- ZnMgCd2STe3 (Cm, No. 8): BEEF-vdW (remark: doubtful: it includes the strain energy of another functional's geometry) alloy formation enthalpy from the P3m1 parent compounds Cd2Zn2STe3 and Cd2Mg2STe3 2.755 meV per atom